{"compound": "amorphous SiO2 with 4.1 OH/nm²", "system": "reaction O-H* + MoO2Cl2 → O-MoO2Cl* + HCl at a full inhibitor layer of butyltrihydroxysilane (bound by Si(nBu)(OH)3 + H* → SiC4H11O2* + H2O; 2.8 per nm²), less one molecule per cell,, surface cell area 1.45 nm², p = 10 Pa", "method": "transition-state theory on optB88-vdW//r²SCAN+rVV10", "remark": "not checked against measurements; one patch of a glass that a learned potential made; the slab has a lower form; with estimated vibrations", "common logarithm of the net per-site reaction rate in s⁻¹ at 250 °C, competition from other reactions ignored": 4.1, "common logarithm of the net per-site reaction rate in s⁻¹ at 400 °C, competition from other reactions ignored": 3.4, "common logarithm of the net per-site reaction rate in s⁻¹ at 550 °C, competition from other reactions ignored": 2.6}
{"compound": "amorphous Al2O3 with 7.2 OH/nm²", "system": "reaction O-H* + SiH3(nBu) → O-SiH2(nBu)* + H2 (SiH3(nBu) = butylsilane), surface cell area 1.11 nm², p = 10 Pa", "method": "transition-state theory on r²SCAN+rVV10", "remark": "this method missed its lab check on sticking probabilities; a higher saddle may lie on the way; includes a surface proton's move; one patch of a glass that a learned potential made; the slab has a lower form", "common logarithm of the net per-site reaction rate in s⁻¹ at 150 °C, competition from other reactions ignored": -2.4, "common logarithm of the net per-site reaction rate in s⁻¹ at 250 °C, competition from other reactions ignored": -2.4, "common logarithm of the net per-site reaction rate in s⁻¹ at 350 °C, competition from other reactions ignored": -2.4, "common logarithm of the net per-site reaction rate in s⁻¹ at 450 °C, competition from other reactions ignored": -2.4}
{"compound": "pristine TiN(100)", "system": "reaction RuO4 → RuO3* + O* at a full inhibitor layer of CF3COOH (bound by CF3COOH → C2O2F3* + ½ H2; 5.6 per nm²), less one molecule per cell,, surface cell area 1.78 nm², p = 10 Pa", "method": "transition-state theory on r²SCAN+rVV10", "remark": "not checked against measurements; the product can fall back, so it assumes a further step that takes 1 s; with estimated vibrations", "common logarithm of the net per-site reaction rate in s⁻¹ at 150 °C, competition from other reactions ignored": -7.6, "common logarithm of the net per-site reaction rate in s⁻¹ at 250 °C, competition from other reactions ignored": -6.0, "common logarithm of the net per-site reaction rate in s⁻¹ at 350 °C, competition from other reactions ignored": -4.9}
{"compound": "amorphous HfO2 with 6.7 OH/nm²", "system": "reaction Hf(NMe2)4 → HfC8H24N4(H)* (in which the surface's O-H bond parts, with what it took from the surface in brackets; Hf(NMe2)4 = tetrakis(dimethylamido)hafnium) at a full inhibitor layer of benzenethiol (bound by PhSH + OH* → C6H5S* + H2O; 4.2 per nm²), less one molecule per cell,, surface cell area 1.19 nm², p = 10 Pa", "method": "transition-state theory on ωB97M-V//r²SCAN+rVV10", "remark": "not checked against measurements; an unconfirmed saddle; one patch of a glass that a learned potential made; the product can fall back, so it assumes a further step that takes 1 s; with estimated vibrations", "common logarithm of the net per-site reaction rate in s⁻¹ at 150 °C, competition from other reactions ignored": 0.3, "common logarithm of the net per-site reaction rate in s⁻¹ at 250 °C, competition from other reactions ignored": -3.8, "common logarithm of the net per-site reaction rate in s⁻¹ at 350 °C, competition from other reactions ignored": -6.5}
{"compound": "clean W(110)", "system": "reaction HfCl4 → HfCl3* + Cl* at a full inhibitor layer of hexafluoroacetylacetone (enol) (bound by Hhfac → C5HO2F6* + ½ H2; 2.0 per nm²), surface cell area 1.48 nm², p = 10 Pa", "method": "transition-state theory on r²SCAN+rVV10", "remark": "not checked against measurements; an unconfirmed saddle; the product can fall back, so it assumes a further step that takes 1 s; with estimated vibrations", "common logarithm of the net per-site reaction rate in s⁻¹ at 150 °C, competition from other reactions ignored": 4.1, "common logarithm of the net per-site reaction rate in s⁻¹ at 250 °C, competition from other reactions ignored": 1.6, "common logarithm of the net per-site reaction rate in s⁻¹ at 350 °C, competition from other reactions ignored": -0.9}
{"compound": "clean Mo(110)", "system": "reaction Mo(NMe2)4 → Mo(NMe2)3* + NMe2* (Mo(NMe2)4 = tetrakis(dimethylamido)molybdenum) at a full inhibitor layer of butanethiol (bound by BuSH → C4H9S* + ½ H2; 5.9 per nm²), less one molecule per cell,, surface cell area 1.54 nm², p = 10 Pa", "method": "transition-state theory on optB88-vdW//r²SCAN+rVV10", "remark": "not checked against measurements; from a constrained structure, not a true saddle; its electronic state is in doubt; the final products' energy is unknown; with estimated vibrations", "common logarithm of the net per-site reaction rate in s⁻¹ at 150 °C, competition from other reactions ignored": -68.6, "common logarithm of the net per-site reaction rate in s⁻¹ at 250 °C, competition from other reactions ignored": -56.5, "common logarithm of the net per-site reaction rate in s⁻¹ at 350 °C, competition from other reactions ignored": -48.3}
{"compound": "amorphous Si3N4 with 4.3 NH2 and 4.3 NH per nm²", "system": "reaction Mo(CO)6 → MoC6O6(NH2)* (in which the surface's Si-N bond parts, with what it took from the surface in brackets) at a full inhibitor layer of trichloro(propyl)silane (bound by Si(nPr)Cl3 + H* → SiC3H7Cl2* + HCl; 2.6 per nm²), 1.16 nm² cell, gas at 10 Pa", "method": "transition-state theory on HSE06-D3(BJ)//r²SCAN+rVV10", "remark": "not checked against measurements; a higher saddle may lie on the way; an unconfirmed saddle; its edge-sharing tetrahedra may be unusually reactive; one patch of a glass that a learned potential made; the product can fall back, so it assumes a further step that takes 1 s; the slab has a lower form; with estimated vibrations", "common logarithm of the net per-site reaction rate in s⁻¹ at 150 °C, competition from other reactions ignored": -32.1, "common logarithm of the net per-site reaction rate in s⁻¹ at 250 °C, competition from other reactions ignored": -26.2, "common logarithm of the net per-site reaction rate in s⁻¹ at 350 °C, competition from other reactions ignored": -23.7}
{"compound": "hydroxylated m-ZrO2(-111) slab carrying 4.5 bridging OH per nm²", "system": "reaction Zr(NMe2)4 → Zr(NMe2)3* + NMe2* (Zr(NMe2)4 = tetrakis(dimethylamido)zirconium) at a full inhibitor layer of (dimethylamino)trimethylsilane (bound by SiMe3(NMe2) + H* → SiC3H9* + C2H7N; 3.0 per nm²), surface cell area 1.33 nm², p = 10 Pa", "method": "transition-state theory on r²SCAN+rVV10", "remark": "not checked against measurements; a higher saddle may lie on the way; from a constrained structure, not a true saddle; other bonds change too; with estimated vibrations", "common logarithm of the net per-site reaction rate in s⁻¹ at 150 °C, competition from other reactions ignored": -41.4, "common logarithm of the net per-site reaction rate in s⁻¹ at 250 °C, competition from other reactions ignored": -35.1, "common logarithm of the net per-site reaction rate in s⁻¹ at 350 °C, competition from other reactions ignored": -30.8}
{"compound": "clean Ru(0001)", "system": "reaction Ru(chd)(CO)3 → Ru(chd)(CO)2* + CO* (Ru(chd)(CO)3 = tricarbonyl(1,3-cyclohexadiene)ruthenium) at a full inhibitor layer of butanethiol (bound by BuSH → C4H9S* + ½ H2; 5.7 per nm²), less one molecule per cell,, surface cell area 1.57 nm², p = 10 Pa", "method": "transition-state theory on optB88-vdW//r²SCAN+rVV10", "remark": "not checked against measurements; from a constrained structure, not a true saddle; other bonds change too; the inhibitors move aside, over an unknown barrier; the top may be a constrained point on the way into the layer; with estimated vibrations", "common logarithm of the net per-site reaction rate in s⁻¹ at 150 °C, competition from other reactions ignored": -13.6, "common logarithm of the net per-site reaction rate in s⁻¹ at 250 °C, competition from other reactions ignored": -11.7, "common logarithm of the net per-site reaction rate in s⁻¹ at 350 °C, competition from other reactions ignored": -10.4}
{"compound": "clean Cu(111)", "system": "reaction TaCl5 → TaCl4* + Cl* at a full inhibitor layer of aniline (bound by aniline → C6H6N* + ½ H2; 5.4 per nm²), surface cell area 1.48 nm², p = 10 Pa", "method": "transition-state theory on rev-vdW-DF2//r²SCAN+rVV10", "remark": "not checked against measurements; a surface atom is drawn up, over an unknown barrier; from a constrained structure, not a true saddle; its electronic state is in doubt; the final products' energy is unknown; with estimated vibrations", "common logarithm of the net per-site reaction rate in s⁻¹ at 250 °C, competition from other reactions ignored": -21.5, "common logarithm of the net per-site reaction rate in s⁻¹ at 400 °C, competition from other reactions ignored": -16.8, "common logarithm of the net per-site reaction rate in s⁻¹ at 550 °C, competition from other reactions ignored": -13.7}